Computed values

compound  symmetry  system  theory  remark  result
a-NiSi  -  melt-quenched  DFT (PBEsol)  a learned potential made the glass  shortest distance from Ni to the nearest Ni 2.37 Å; shortest distance from Ni to the nearest Si 2.15 Å; shortest distance from Si to the nearest Si 2.30 Å
pristine monoclinic HfO2(001)  -  surface Hf atom (bonded to 6 O; 0.8 Å below the adsorbate-free surface's top heavy atom) beside intact adsorbed acetic acid, coverage 0.95 per nm²  PBEsol ΔSCF on r2SCAN+rVV10 geometries  its lab check passed, but had no case like this; the surface is metastable, as it has a lower form; its calibration, in a metal, may not carry over; at best metastable, as a reacted form is lower; a bond of the surface opens; less sure for a transition metal in a compound  core-level Hf 4f7/2 binding energy (from the vacuum level of the adsorbate-free surface, calibrated to one measured line) 21.94 eV
the aqueous cleavage of the Si-N bond of SiH-NH at a corner of the cage Si4(NH)6, whose other corners bear H (a cluster model of silicon nitride) by F⁻  -  3 further explicit waters, etchant at 1 mol/L, associative path  ωB97M-V/SMD//B3LYP-D4  this method missed its lab check  electronic energy of the reactant complex relative to the separated reactants -41.2 kJ/mol; electronic energy of the first transition state relative to the separated reactants (Si-F forms) -25.2 kJ/mol; electronic energy of the first intermediate relative to the separated reactants (adduct) -47.4 kJ/mol; electronic energy of the second transition state relative to the separated reactants (H transfer) -15.7 kJ/mol; electronic energy of the second intermediate relative to the separated reactants (adduct) -36.9 kJ/mol; electronic energy of the third transition state relative to the separated reactants (Si-N breaks) -33.9 kJ/mol
HfOCl + Cl⁺ + 2e⁻ channel in the electron ionization of gas-phase HfOCl2  -  -  CCSD(T)//ωB97X-D3(BJ)  not checked against measurements  thermochemical threshold energy at 0 K 17.85 eV
an isolated pair of neutral S and Fe atoms  -  lowest electronic state found, head-on collision, by centre-of-mass energy  scalar-relativistic Hartree-Fock  not checked against measurements  distance of closest approach (at 1 eV) 1.759 Å; distance of closest approach (at 3 eV) 1.635 Å; distance of closest approach (at 10 eV) 1.426 Å; distance of closest approach (at 30 eV) 1.178 Å; distance of closest approach (at 100 eV) 0.900 Å; distance of closest approach (at 300 eV) 0.690 Å
dissociative electron capture by gaseous ZrF4(CO) to give ZrF3(CO)⁻ and atomic fluorine  -  -  ωB97M-V//ωB97X-D3(BJ)  not checked against measurements  thermochemical threshold energy at 0 K 4.92 eV
α-quartz silicon dioxide  P3221  pair made of an aluminum dopant on a silicon site and copper at an interstitial site, charge +1, spin 1/2, about C1 symmetry, nucleus: O with 1 Si at 1.64 Å, 1 Al at 1.81 Å and 1 Cu at 1.99 Å, 1.99 Å from the atom with the most spin  HSE06 hybrid DFT  -  net p spin on the atom (in its PAW sphere) 0.066 electrons
amorphous InGaZnO4  -  18 non-hydroxyl O atoms (those within 4 Å of the defect) at an O vacancy holding two H (charge +2; as one H on metal and a hydroxyl; the missing O was bonded to 3 In and 1 Ga; nearest metals In at 2.1 Å, In at 2.2 Å, Ga at 2.3 Å, In at 2.4 Å and Ga at 3.4 Å)  r2SCAN meta-GGA  not checked against measurements; a learned potential made the glass; without the cell's charged background, about 0.2 eV higher per unit of positive charge  mean initial-state O 1s binding-energy shift (relative to the same atoms without the defect) 0.07 eV
w-AlN with Be at 6.25% of the metal sites and charge-balancing vacancies at 2.08% of the N sites  -  stress-free, one quasi-random Al45Be3N47 cell, single domain  DFT (PBEsol)  the same calculation in r2SCAN+rVV10 missed its lab check  piezoelectric constant d33 6.6 pm/V; piezoelectric constant d31 -2.6 pm/V; piezoelectric constant d15 -3.0 pm/V; piezoelectric constant d33,f of a clamped film (along c) 4.92 pm/V
Ir_6 on NH-terminated TiN(111), NH filling every site of the next N layer  -  unreacted with the surface  DFT (PBEsol)  the same calculation in r2SCAN+rVV10 missed its lab check; a lower flat form between the capping groups may have been missed; a larger cell may hold a lower, longer shape; an idealized termination  energy of the heaped or upright form less the flat-lying form -2.51 eV
gaseous TaF2Cl2⁺  -  singlet, cation of: dichlorodifluorotantalum  ωB97X-D3(BJ)  -  Hirshfeld charge on the Ta atom 1.05 e; Hirshfeld charge on each F atom -0.11 e; Hirshfeld charge on each Cl atom 0.08 e
V_O in a-In-Ga-Zn-O (In:Ga:Zn = 1:1:4)  -  mean over sites, Fermi level at the conduction band minimum, against ½O2  DD-PBE0  a learned potential made the glass; not checked against measurements  formation energy (charge +2) 4.32 eV
Pca2₁ HfO2 with 3.12% Co on cation sites, compensated by vacancies on 1.56% of O sites  -  stress-free, one quasi-random Hf31CoO63 cell, uniform polarization reversal with the polar and spacer layers swapping roles  r2SCAN+rVV10  -  mean travel of the anions relative to the cations 0.553 Å; effective charge of an anion over its travel -1.95 e
Hf-substituted rutile TiO2 (3 Hf_Ti per 8-f.u. cell)  -  one quasi-random cell, stress-free, space group Imm2, the ideal rutile cell's axes a ≤ b  r2SCAN+rVV10  not checked against measurements; undoped rutile TiO2 comes out much too soft; includes local shifts around the defects  mean polar displacement of Ti along a 0.087 Å; mean polar displacement of Ti along b 0.087 Å; mean polar displacement of Ti along c 0.000 Å
H_i in a-In-Zn-O (In:Zn = 5:1)  -  174-atom sample no. 7  DD-PBE0  a learned potential made the glass; not checked against measurements  transition level below conduction band (+1/-1, between each charge's most stable site, counting only the hydride at -1) -1.01 eV; transition level below conduction band (+1/-1, between each charge's most stable site) -0.81 eV
dissociation of adsorbed CH3C(C)CHC(CH)CH3 into adsorbed CH3C(C)CHC(C)CH3 and H on Ru(0001)  -  -  r2SCAN+rVV10//rev-vdW-DF2  not checked against measurements  reaction energy (each species adsorbed separately) -0.44 eV